Simulation summary

crystal & case & functional & remark & smallest bond length between C of the adsorbate and Rh of the surface [angstrom] & smallest bond length between O of the adsorbate and Rh of the surface [angstrom] & C–H bond distance in the adsorbate [angstrom] & C–O bond distance in the adsorbate [angstrom] & O–H bond distance in the adsorbate [angstrom] \\
\hline
CH₂OH on the Rh(211) surface at a hexafluoroacetylacetonate precoverage of 1.7 nm⁻² & 1.78 nm² cell, hfac: hexafluoroacetylacetonate & rev-vdW-DF2 & the layer has a lower arrangement that the search missed; the search may have missed a lower arrangement of the layer & 2.04 & 2.18 & 1.10 & 1.45 & 0.98 \\